First-principles data

| Crystal | System | Theory | Remark | Result |
|---|---|---|---|---|
| a-InGaZnO (In:Ga:Zn = 5:1:3) | O atom (neighbours Zn at 1.98 Å (which has 4 O), In at 2.15 Å (6 O), In at 2.20 Å (6 O); 2.67 Å from the defect) at interstitial H (charge -1; as H on metal; nearest metals Zn at 1.7 Å, In at 1.8 Å, Zn at 2.6 Å, Zn at 3.1 Å and Ga at 3.2 Å) | LAK on r²SCAN geometries | such values missed their lab check; a learned potential made the glass; usually not the lowest form at this charge | ¹⁷O quadrupole coupling C_Q (eQV_zz/h) 4.85 MHz; η_Q 0.27 |
| the reaction Ta(NH3)F2* → Ta(NH3)F* + F* on N-terminated ε-TaN(10-11) | - | harmonic transition-state theory on optB88-vdW//rev-vdW-DF2 | the same calculation in rev-vdW-DF2 missed its lab check on barriers | decadic logarithm of the forward rate coefficient in s⁻¹ at 200 °C 3.7; decadic logarithm of the forward rate coefficient in s⁻¹ at 300 °C 5.3; decadic logarithm of the forward rate coefficient in s⁻¹ at 400 °C 6.5; log10 k_b (s⁻¹ per site, unit coverages) at 300 °C 2.7 |